Calculated properties

crystal  symmetry  theory  calculated band gap E_g [eV]
Zr2MgO5  #15  HSE  5.9
CuTe2O4I  #29  HSE  2.4
Ca3SiO6  #15  HSE  5.8
Sr3LuB3O9  #186  HSE  5.4
Sr3AlO4F  I4/mcm  HSE  5.9
WSr3O6  #14  HSE  4.5
V8NaS10  #25  HSE  1.1
Al6TaTi  #123  r²SCAN  0.0